DFT results

When Sn2Si5 (C2/m) is calculated with DFT (PBEsol), the elastic Debye temperature is 397.1 K.
We ran hybrid DFT (HSE06) on Ca2Ir2GaAl (C2/c) and found that its calculated band gap is 0.0 eV.
When substitutional C on the B site (CB) in ZrCo2BSi (I4mm) (1/5 substitution) is calculated with DFT (PBEsol), the substitution energy is 1.3 eV.
We ran rev-vdW-DF2 on WSiO4 (I-4m2) (remark: doubtful: it includes the strain energy of another functional's geometry) and found that its energy of mixing from WO2 and SiO2 in the I41/amd structure is 249.0 meV/atom.
When Pb4AsI5 (C2/m) is calculated with DFT (PBEsol), the formation energy is -0.6 eV per atom.
When the (110) surface of MnGa2O4 (C2/m) (11.5 Å film) is calculated with DFT (r2SCAN) (remark: not the ground state), the magnetic moment is 0.7 μB per atom.
When substitutional Pd on the Al site (PdAl) (site 2 of 3) in Al4CO4 (Cmc21) (1/24 substitution) is calculated with AM05, the net spin moment of the cell is 1 μB and the largest spin moment on one atom is 0.508 μB.
We ran DFT (r2SCAN) on substitutional Zr on the Ti site (ZrTi) in L12 TiRh3 (doped with 12.5% zirconium) and found that its density of states within about 0.4 eV of the Fermi level is 0.833 states/eV per atom.
When Al2PAs(11-20) surface (R-3m) (9.0 Å thin film) is calculated with hybrid DFT (HSE06) (remark: doubtful: it includes the strain energy of another functional's geometry), the surface energy is 0.7 J/m².
When LaAg3Al(100) surface (I4mm) (6.4 Å thin film) is calculated with DFT-LDA, the calculated band gap is 0.0 eV.
We ran DD-r2SCANH on substitutional Ag on the Mg site (AgMg) (site 1 of 3) in Mg3CdZn4S8 (P3m1) (1/9 substitution) (remark: doubtful) and found that its net spin moment of the cell is 0.000 μB and its largest spin moment on one atom is 0.028 μB.
When the (10-10) surface of MgS (P63mc) (6.9 Å film) is calculated with DFT (r2SCAN), the mean distance to the nearest neighbour is 2.379 Å, the distance between the film's outermost nuclei is 9.120 Å and the shortest distance between two atoms is 2.349 Å.
When SrPd2Si2(100) surface (I4/mmm) (10.7 Å thin film) is calculated with r2SCAN+SOC, the work function is 3.8 eV.
When Pb substituting for Hg in Cu2HgSnS4 (I-42m) (1 in 4) is calculated with MS1, the calculated gap between filled and empty levels is 0.056 eV.
We ran hybrid DFT (HSE06) on FeRh2Co(100) surface (I-4m2) (5.5 Å thin film) (remark: doubtful) and found that its work function is 4.5 eV.
When PuOF(100) surface (P4/nmm) (7.8 Å thin film) is calculated with hybrid DFT (HSE06), the ionization energy is 3.1 eV.
When Nb5Co(010) surface (Cmmm) (13.3 Å thin film) is calculated with DFT-LDA, the work function is 4.3 eV.
We ran r2SCAN-L on Al2Ga2P3Sb (Cm) and found that its calculated band gap is 0.2 eV.
When V substituting for Ir in Sc2Ir2O7 (Fd-3m) (1 in 8) is calculated with DFT (r2SCAN) (remark: doubtful: the cells may be in different spin or electronic states, so their differences needn't come from the stated change), the substitution energy is -5.5 eV.
We ran AM05 on MoSi2-type Ti2Pd(101) surface (I4/mmm) (5.9 Å thin film) and found that its density of states within about 0.2 eV of the Fermi level is 1.351 states/eV per atom.
When a neutral Sn vacancy (site 2 of 4) in SnGeSe2 (Cm) (48-atom cell, from the pure elements) is calculated with DFT (PBEsol) (remark: doubtful: it relaxed to a cell whose proportions differ from the given one's by over 8%), the formation energy is 0.6 eV.
We ran BEEF-vdW on Sr3Cu2Ga7 (C2/m) and found that its density of states within about 0.4 eV of the Fermi level is 0.404 states/eV per atom.
When Ta4BP (I422) is calculated with hybrid DFT (HSE06), the calculated band gap is 0.0 eV.
When Cd2Zn6SeSTe6 (Cm) is calculated with MACE-MPA-0+D3(BJ) (machine-learned potential), the volume is 28 Å³ per atom.
We ran hybrid DFT (HSE06) on Hf6ZrTi2(10-10) surface (P6/mmm) (8.4 Å thin film) and found that its work function is 3.3 eV.
We ran DFT (r2SCAN) on NiSn(10-10) surface (P63/mmc) (13.6 Å thin film) and found that its surface energy is 1.3 J/m².
When the (100) surface of YbFe2Ge2 (I4/mmm) (5.8 Å film) is calculated with DFT (r2SCAN) (remark: 4f moments left out), the density of states within about 0.2 eV of the Fermi level is 0.582 states/eV per atom, the spin polarisation near the Fermi level is -22.60 % and the largest spin moment on one atom is 2.352 μB.
When BaMg (Pmma) is calculated with PET-OMat-S (machine-learned potential), the volume is 42 Å³ per atom.
When a neutral missing La atom (VLa) (site 1 of 2) in La3Pt2Si4 (C2/m) (supercell size: 27 atoms) is calculated with hybrid DFT (HSE06), the density of states within about 0.4 eV of the Fermi level is 0.441 states/eV per atom.
When MgY2Ga2(100) surface (P4/mbm) (14.6 Å thin film) is calculated with DFT (PBEsol), the density of states within about 0.2 eV of the Fermi level is 0.829 states/eV per atom.
When Cu2CdGeSe2S2 (Fmm2) is calculated with SCAN+rVV10, the onset of strong absorption (10 per μm) is 1.513 eV, the reflectance at 589 nm is 27.18 %, the refractive index at 589 nm is 2.839, the extinction coefficient at 589 nm is 0.926, the refractive index at 193 nm is 2.257 and the extinction coefficient at 193 nm is 1.721.
We ran hybrid DFT (HSE06) on Sc4InGaN2(11-20) surface (P-6m2) (6.4 Å thin film) and found that its work function is 3.0 eV.